Within DFT-r2SCAN, a (1 1 0) slab of Rb3CrH6 (Fm-3m, no. 225) (6.2 Å thick) is found to have a surface formation energy of 0.31 J/m^2.
Within DFT-HSE06, a (0 0 1) slab of EuCoO3 perovskite (10.5 Å thick) (remark: doubtful) is found to have a calculated electronic band gap of 1.97 eV.
Cu2Ru3O8 (C2/m, no. 12) was studied in DFT-r2SCAN, where its total magnetic moment per atom equals 0.15 μB per atom.
Within rVV10, a sheet of Zr2SSeTe2 (Pm) (3 layers) is found to have a cleavage energy of 0.42 J/m^2.
Within DFT-PBEsol, a neutral As antisite on the N site (AsN) in In4NP2As (Pm, no. 6) (32-atom supercell) is found to have a calculated HOMO-LUMO energy gap ΔE_HL of 0.000 eV.
LaIrAuAl5 (Imm2, no. 44) was studied in DFT-PBEsol, where its average volume per atom equals 18.6 A^3/atom.
Within AM05, a (0 0 1) slab of AgCuF3 (Pnma, no. 62) (5.5 Å thick) (remark: doubtful) is found to have a maximum atom-resolved spin moment of 0.000 μ_B.
Within rev-vdW-DF2, ZnCdSn2As4 (I-4, no. 82) is found to have a formation energy per atom of -0.11 eV per atom.
A (1 1 0) slab of W5Ag2 (C2/m, no. 12) (8.7 Å thick) was studied in r²SCAN+SOC, where its work function φ equals 4.58 eV.
BaIrNiZn (R3m, no. 160) was studied in DFT-r2SCAN, where its formation energy per atom equals -0.24 eV per atom.
HfAs (R3m, no. 160) was studied in v2-sregTM, where its density of states within about 0.4 eV of the Fermi energy equals 0.286 states/eV per atom.
Zr4Mo4Si3Ge (Pm, no. 6) was studied in DFT-r2SCAN, where its formation energy per atom equals -0.74 eV per atom.
Within TM, Pd2AuSi4 (R-3m, no. 166) (remark: doubtful: it includes the strain energy of another functional's geometry) is found to have a formation energy per atom of -0.18 eV per atom.
A neutral Rh antisite on the Ti site (RhTi) in Ti3Rh2In3 (P-62m, no. 189) (24-atom supercell) was studied in HSE12s, where its density of states within about 0.4 eV of the Fermi energy equals 0.476 states/eV per atom.
Ba2Sr3Nb4O15 (P3m1, no. 156) was studied in DFT-r2SCAN, where its electron effective mass m* equals 0.90 mₑ.
Within PET-OMat-S (machine-learned potential), substitutional Sn on the In site (SnIn) in Mg2Pd9In (P4/mmm, no. 123) (1/4 substitution) is found to have a substitution energy of -0.27 eV.
Within DFT-HSE06, Fe3Ga2 (R-3m) is found to have a calculated electronic band gap of 0.00 eV.
A neutral Zn-on-As antisite in GdZnAsO (P4/nmm) (32-atom cell, from the pure elements) was studied in BEEF-vdW (remark: doubtful: it includes the strain energy of another functional's geometry), where its formation energy equals 2.06 eV.
A 2D slab of HfTeHI (R3m, no. 160) (layer count 3) was studied in rVV10 (remark: doubtful), where its work function φ equals 2.75 eV.
Within DFT-HSE06, a (0 0 1) slab of BaIrIn2 (Cmcm, no. 63) (16.1 Å thick) (remark: doubtful: it includes the strain energy of another functional's geometry) is found to have a surface formation energy of 0.78 J/m^2.
Within DFT-HSE06, HgGe2S2 (R-3m, no. 166) is found to have a calculated largest E_g near the Fermi energy of 0.617 eV and a calculated HOMO-LUMO energy gap ΔE_HL of 0.617 eV.
Within DFT-PBEsol, Ba2SrMgSi2 (Pmc21) is found to have a formation energy per atom of -0.37 eV per atom.
Within DFT-r2SCAN, a (0 0 1) slab of Fr2SnI4 (I4/mmm, no. 139) (9.6 Å thick) is found to have a surface formation energy of 0.07 J/m^2.
Within r²SCAN-L, Y2SiSe (R-3m, no. 166) is found to have a density of states within about 0.2 eV of the Fermi energy of 0.181 states/eV per atom and an average Fermi velocity of 4.682 10⁵ m/s.
A (1 0 0) slab of Ba2Y2Bi2S (I4/mmm, no. 139) (10.3 Å thick) was studied in DFT-HSE06, where its density of states within about 0.2 eV of the Fermi energy equals 0.769 states/eV per atom.
Within DFT-HSE06, substitutional Pb on the Al site (PbAl) (site 3 of 3) in InGaAl2P4 (P-4m2, no. 115) (1/8 substitution) is found to have a calculated largest E_g near the Fermi energy of 0.993 eV and a calculated HOMO-LUMO energy gap ΔE_HL of 0.000 eV.
CsMnInCl6 (P312, no. 149) was studied in PET-OMat-S (machine-learned potential) (remark: without LO-TO splitting), where its ω_max(Γ) equals 254 cm-1.
Lu substituting for Sn in fluorite-type PtSn2 (Fm-3m) (1 in 16) was studied in DFT-r2SCAN, where its density of states within about 0.4 eV of the Fermi energy equals 0.323 states/eV per atom.
Within DFT-r2SCAN, MnSbTe (P21/c, no. 14) is found to have a total magnetic moment per atom of 0.67 μB per atom.
Within rSCAN, a (11-20) slab of LaTlSeTe (R3m, no. 160) (6.7 Å thick) is found to have an electron affinity χ of 3.15 eV.
MgV2Cl6 (C2/m) was studied in HSE06+D3(BJ) (remark: not the ground state; doubtful), where its electron effective mass m* equals 1.09 mₑ.
Within DFT-HSE06, La3Ir (Pnma, no. 62) (remark: doubtful: it includes the strain energy of another functional's geometry) is found to have a formation energy per atom of -0.53 eV per atom.